{"compound": "ruthenium monoaluminide", "space_group": "Pm-3m, cubic", "system": "vacancy–O complex (V_{Ru}–O_{i}), in a hole beside the vacant site", "method": "PBEsol + defect scattering theory", "remark": "not checked against measurements", "Δρ0/c in the dilute limit [μΩ cm per at.%]": 10.5}